* wurtzite gallium mononitride [P6_3mc], Ge_Ga-N_i, net spin 1 μB at charge +1 and 0 μB at charge 0: HISS (remark: such values missed their lab check) vertical emission energy if radiative (electron capture at charge +1) 1.11 eV, vertical photoionization energy (electron release from charge 0) 2.70 eV, vertical emission energy if radiative (hole capture at charge 0) 1.36 eV, vertical photoionization energy (hole release from charge +1) 2.95 eV
* I-doped wurtzite CdS (P6₃mc) with 6.25% of the S sites replaced by I (1.2×10²¹ cm⁻³), periodic array of neutral dopants, at the undoped r2SCAN+rVV10 lattice, no spin-orbit coupling: LAK on r²SCAN geometries (remark: the same calculation in HSE06 missed its lab check) rise of the absorption edge (undoped host with as many electrons in rigid bands) 1.521 eV, optical effective mass (undoped host with as many electrons in rigid bands) 0.508 m_e, unscreened plasma energy (undoped host with as many electrons in rigid bands) 1.84 eV
* gaseous Rh(cyclo[C(CHCH3)CHCHCHCH])(CO)2: ωB97X-D3(BJ) dipole moment 2.26 D
* zinc-blende AlAs [F-43m], Cr on Al's site, in its lowest form at each charge: DD-r²SCAN (remark: not checked against measurements) relaxation volume (charge +1, Fermi level at the valence band top) 0.2 Å³, relaxation volume (charge +1, Fermi level at the conduction band bottom) -2.8 Å³, slope of the formation energy with tensile biaxial strain in the (001) plane (charge +1, Fermi level at the valence band top) -1 meV/%, slope of the formation energy with tensile strain under uniaxial stress along [110] (charge +1, Fermi level at the valence band top) 0 meV/%
* In-Ga-Zn oxide (amorphous, 2:1:3 metal atomic ratio), O atom (neighbours Zn at 1.99 Å (which has 4 O), Zn at 2.04 Å (4 O), Zn at 2.06 Å (4 O), In at 2.21 Å (5 O); 3.72 Å from the defect) at interstitial H (charge -1; as H on metal; nearest metals Zn at 1.7 Å, Zn at 1.7 Å, Zn at 2.5 Å, Zn at 2.7 Å and In at 3.0 Å): HSE06 on r²SCAN geometries (remark: such values missed their lab check; a learned potential made the glass; usually not the lowest form at this charge; includes a lasting rearrangement of the glass) quadrupole coupling C_Q of ¹⁷O -1.00 MHz, field-gradient asymmetry η 0.58
* Ti substituting for Si at the coincidence interface of tetragonal MoSi2(110) with Ta-terminated WC-type TaN(0001), one solute atom per 0.71 nm², matched at 4:9 surface cells, rotated by 0.1°, TaN strained by 2.8% and 2.5%: r2SCAN meta-GGA (remark: this method missed its lab check; an idealized interface, with no sites tried inside the TaN; the host has moments that may be an artifact; the conductor would break within itself first) Rice-Wang change in the work of separation per solute atom (negative if embrittling) (solute on the TaN fracture surface) 0.88 eV, change in the work of separation per area (solute on the TaN fracture surface) 0.20 J/m²
* TaN(0001) (θ phase), NH-terminated with every next-layer N site filled by NH, reaction N-Ta(NMe2)4* + N → N-Ta(NMe2)3(NMeCH2)* + NH (hydrogen abstraction by a radical; following N-H* + Ta(NMe2)5 → N-Ta(NMe2)4* + HNMe2; the grafted Ta is bonded to one N of the surface), 0.89 nm² cell: rev-vdW-DF2//r²SCAN+rVV10 (remark: not checked against measurements; its electronic state is in doubt) adsorption energy before reaction (negative if bound) -0.44 eV, reaction energy (from the separated reactants to the separated products) -0.06 eV, reaction energy (from the separated reactants to the adsorbed products, before desorption) -1.07 eV, desorption energy of the gaseous product 1.01 eV
* amorphous In-Zn oxide (In:Zn = 2:1), O atom (bonded to 2 In and 2 Zn at 2.04 to 2.31 Å), defect-free, quenched sample 7: r2SCAN meta-GGA (remark: such values missed their lab check; a learned potential made the glass) quadrupole coupling C_Q of ¹⁷O -2.95 MHz, field-gradient asymmetry η 0.71